Calculated properties

PET-OMat-S (machine-learned potential) gives Co15AgSn4 (P4/mmm) a modulus of rigidity (Hill average) of 49.18 GPa, a Hill Young's modulus E$_H$ of 132.5 GPa, an elastic stiffness coefficient c$_{11}$ of 180.1 GPa, an elastic stiffness coefficient c$_{12}$ of 125.9 GPa, an elastic stiffness coefficient c$_{13}$ of 126.4 GPa and an elastic stiffness coefficient c$_{33}$ of 179.1 GPa.
PET-OMat-S (machine-learned potential) predicts that Al$_2$CoSr (P2$_1$/m, No. 11) has a modulus of rigidity (Hill average) of 31.20 GPa, a Hill Young's modulus E$_H$ of 77.38 GPa, a Poisson's ratio (Voigt–Reuss–Hill average) of 0.240, a polycrystalline longitudinal elastic wave velocity v$_l$ of 4.808 km/s, a polycrystalline shear wave velocity of 2.811 km/s and an elastic Debye temperature θ$_D$ of 335.9 K.
When CdGeO3 (garnet) is measured, the transverse speed of sound is 2.95 km/s (polycrystal, sample density 6.50 g/cm3). When CdGeO3 (phase not stated) is measured, the longitudinal speed of sound is 4.78 km/s (polycrystal, complex structure, not garnet, bulk density 5.71 g/cm3). SevenNet-l3i5 (machine-learned potential) predicts that cadmium metagermanate (CdGeO$_3$) (R-3c, No. 167) has a modulus of rigidity (Hill average) of 68.99 GPa, a Hill Young's modulus E$_H$ of 183.8 GPa, a Poisson's ratio (Voigt–Reuss–Hill average) of 0.332, a polycrystalline longitudinal elastic wave velocity v$_l$ of 6.199 km/s, a polycrystalline shear wave velocity of 3.106 km/s and an elastic Debye temperature θ$_D$ of 468.9 K.
MACE-MPA-0 (machine-learned potential) predicts that Ni$_8$RhV$_2$ (C2/m, No. 12) has a modulus of rigidity (Hill average) of 92.02 GPa, a Hill Young's modulus E$_H$ of 241.2 GPa, a Poisson's ratio (Voigt–Reuss–Hill average) of 0.311, a polycrystalline longitudinal elastic wave velocity v$_l$ of 6.163 km/s, a polycrystalline shear wave velocity of 3.229 km/s and an elastic Debye temperature θ$_D$ of 475.9 K.
MACE-MPA-0 (machine-learned potential) gives PtMgSi (Pnma, No. 62) a modulus of rigidity (Hill average) of 25.34 GPa, a Hill Young's modulus E$_H$ of 70.93 GPa, a Poisson's ratio (Voigt–Reuss–Hill average) of 0.399, a polycrystalline longitudinal elastic wave velocity v$_l$ of 4.232 km/s, a polycrystalline shear wave velocity of 1.732 km/s and an elastic Debye temperature θ$_D$ of 230.6 K.
SevenNet-0 (machine-learned potential) predicts that CaLa3Se4 (Cmmm) has a modulus of rigidity (Hill average) of 19.75 GPa, a Hill Young's modulus E$_H$ of 53.78 GPa, a Poisson's ratio (Voigt–Reuss–Hill average) of 0.361, a polycrystalline longitudinal elastic wave velocity v$_l$ of 3.978 km/s, a polycrystalline shear wave velocity of 1.855 km/s and an elastic Debye temperature θ$_D$ of 204.9 K.
MACE-MPA-0 (machine-learned potential) gives LuPd2Sb (Fm-3m) (remark: doubtful: the cell is unstable against strain in DFT) a modulus of rigidity (Hill average) of 22.10 GPa, a Hill Young's modulus E$_H$ of 62.29 GPa, an elastic stiffness coefficient c$_{11}$ of 123.2 GPa, an elastic stiffness coefficient c$_{12}$ of 109.6 GPa, an elastic stiffness coefficient c$_{44}$ of 45.84 GPa and a Poisson's ratio (Voigt–Reuss–Hill average) of 0.409.
PET-MAD-S 1.6 (machine-learned potential) gives Mg6RhPt5 (Cmmm) a modulus of rigidity (Hill average) of 38.86 GPa, a Hill Young's modulus E$_H$ of 104.8 GPa, a Poisson's ratio (Voigt–Reuss–Hill average) of 0.348, a polycrystalline longitudinal elastic wave velocity v$_l$ of 3.880 km/s, a polycrystalline shear wave velocity of 1.873 km/s and an elastic Debye temperature θ$_D$ of 252.5 K.